In the lab, WN (phase not stated) shows a formation enthalpy of -24 kJ/mol. Within DFT (PBEsol), WN (space group P63mc) is found to have an enthalpy of formation of -0.39 eV/atom. Mn2CoSn (space group F-43m, no. 216) (+2% equibiaxial strain in (111)) was studied in SCAN, where its computed electronic band gap equals 0.00 eV. Within r2SCAN meta-GGA, HfRhNiCu (space group Pmmm, no. 47) (-1.6% equibiaxial strain in (001)) is found to have a density of states N(E) averaged over approximately E_F ± 0.2 eV of 0.232 states/eV per atom, an average Fermi velocity of 3.292 10⁵ m/s, an E_strain of 7.057 meV/atom and an average in-plane stress (tensile positive) of -5.276 GPa. YMg2SbO6 (space group R3, no. 146) was studied in DFT (PBEsol), where its conduction-band effective mass equals 0.43 m_e. Within HSE12, A-type Y2O3 is found to have a lowest zone-centre optic mode frequency (negative when imaginary) of 142.8 cm^-1. Within HLE17, SnPbSi6 (space group P-42m, no. 111) (remark: doubtful) is found to have a conduction-band effective mass of 0.19 m_e. Bi3SbS3Te3 (space group Pm, no. 6) (-1.6% axial strain in the [010] direction) was studied in r²SCAN+D3(BJ), where its atomic volume equals 29.9 Å³ per atom. Within r²SCAN+D3(BJ), ordered In0.25Ga0.75TeI (space group P1, no. 1) is found to have an incompressibility of 14 GPa. Within r2SCAN meta-GGA, TiAu5 (space group Cmmm) is found to have an enthalpy of formation of -0.18 eV/atom. Within rVV10, ordered Zr1.5Ti1.5Te2 (space group Amm2, no. 38) (-1% axial strain in the [100] direction) is found to have an E_strain of 1.244 meV/atom and a uniaxial stress σ (positive in tension) of -1.558 GPa. Within PET-OMat-S (machine-learned potential), TaWTi2C4 (space group P3m1, no. 156) (remark: without LO-TO splitting) is found to have a highest-frequency Γ mode without LO–TO splitting of 713 cm^-1. Within HSE12, Zr2AlC (space group R3m) (on the lattice of Ti2AlC) is found to have a density of states N(E) averaged over approximately E_F ± 0.2 eV of 0.299 states/eV per atom and an average Fermi velocity of 5.182 10⁵ m/s. Within r2SCAN meta-GGA, ZrSi2O6 (space group Cm, no. 8) (at the lattice parameters of ZrTi2O6) is found to have a lowest zone-centre optic mode frequency (negative when imaginary) of -113.7 cm^-1, a mean clamped-ion dielectric constant of 4.023 and a zero-frequency electronic refractive index (directional average) of 2.006. Ag2HgGeTe4 (space group I-42m, no. 121) was studied in DFT (PBEsol), where its enthalpy of formation equals -0.06 eV/atom. CsKWO2F4 (space group Cm, no. 8) was studied in DFT (PBEsol), where its static dielectric constant equals 10.7. Within HSE06 hybrid DFT, Sr2CaZn2P4 (space group C2/m) is found to have a computed electronic band gap of 0.48 eV.